Computed values

gas-phase cleavage of SnH2(OH)2⁺ into SnH2(OH) and OH with charge retention on OH was studied in ωB97M-V//ωB97X-D3(BJ) (remark: not checked against measurements), where its dissociation energy at 0 K equals 6.76 eV. Within ωB97M-V//ωB97X-D3(BJ), CBrI⁺ → I⁺ + CBr in the gas phase (remark: not checked against measurements) is found to have a dissociation energy at 0 K of 3.78 eV.